DFT results

Calculations on YInTe3 (Ama2) with an optimally tuned hybrid (PBE-based) yield an optimally tuned short-range exact-exchange fraction of 36.7 % and a quadratic spread of the Wannier function used to tune the functional of 3.16 Å². Calculations on Zn3Ta2O8 (C2/c) with an optimally tuned hybrid (PBE-based) yield an optimally tuned short-range exact-exchange fraction of 25.9 % and a quadratic spread of the Wannier function used to tune the functional of 1.02 Å². Calculations on wurtz-stannite Ag2CdGeS4 with an optimally tuned hybrid (PBE-based) yield an optimally tuned short-range exact-exchange fraction of 26.4 % and a quadratic spread of the Wannier function used to tune the functional of 2.18 Å². Calculations on BaSn3S4 (Pm) with an optimally tuned hybrid (PBE-based) yield an optimally tuned short-range exact-exchange fraction of 30.7 % and a quadratic spread of the Wannier function used to tune the functional of 2.60 Å². With an optimally tuned hybrid (PBE-based), we obtain for Ag2HgGeSe2S2 (C2) an optimally tuned short-range exact-exchange fraction of 28.4 % and a quadratic spread of the Wannier function used to tune the functional of 2.41 Å². Calculations on BaZn2O3 (Cmc2_1) with an optimally tuned hybrid (PBE-based) yield an optimally tuned short-range exact-exchange fraction of 24.4 % and a quadratic spread of the Wannier function used to tune the functional of 1.50 Å². Calculations on SrAl4O7 (C2/c) with an optimally tuned hybrid (PBE-based) yield an optimally tuned short-range exact-exchange fraction of 37.2 % and a quadratic spread of the Wannier function used to tune the functional of 0.90 Å². Calculations on chalcopyrite copper gallium ditelluride (I-42d) with an optimally tuned hybrid (PBE-based) yield an optimally tuned short-range exact-exchange fraction of 27.8 % and a quadratic spread of the Wannier function used to tune the functional of 7.45 Å². With an optimally tuned hybrid (PBE-based), we obtain for sulvanite-type copper tantalum sulfide (P-43m) an optimally tuned short-range exact-exchange fraction of 23.2 % and a quadratic spread of the Wannier function used to tune the functional of 0.64 Å². With an optimally tuned hybrid (PBE-based), we obtain for Ga2Al4O9 (P-3c1) an optimally tuned short-range exact-exchange fraction of 31.4 % and a quadratic spread of the Wannier function used to tune the functional of 1.06 Å². With an optimally tuned hybrid (PBE-based), we obtain for BaZnOTe (Cmcm) an optimally tuned short-range exact-exchange fraction of 34.0 % and a quadratic spread of the Wannier function used to tune the functional of 3.55 Å². Calculations on CdIn2Br4 (Pbam) with an optimally tuned hybrid (PBE-based) yield an optimally tuned short-range exact-exchange fraction of 47.7 % and a quadratic spread of the Wannier function used to tune the functional of 2.48 Å².